the fourth intermediate in the aqueous cleavage of the Si-N bond of SiH2(NH2)-NHSiH3 (a cluster model of hydrogen-rich nitride or polysilazane) by F⁻ (3 further explicit waters, etchant at 1 mol/L, associative path; at this point: adduct) was studied in B3LYP-D4/C-PCM, where its Si–N(leaving group) distance equals 2.086 Å.
Within ωB97X-D3(BJ), the gas-phase silylation IrH(CO)4 + Si2H6 → Ir(SiH3)(CO)4 + SiH4 is found to have a length of the reacting Ir–H bond in the first reactant of 1.62 Å, a Mayer bond order of the reacting Ir-H bond in the first reactant of 0.76, an Ir partial charge in the first reactant (Hirshfeld scheme) of -0.02 e, a silicon-silicon internuclear separation in the reacting bond of the second reactant of 2.33 Å, a Mayer bond order (MBO) of the second reactant's reacting Si–Si bond of 0.95 and a Hirshfeld stockholder charge on the Si atom where the second reactant reacts of 0.2 e.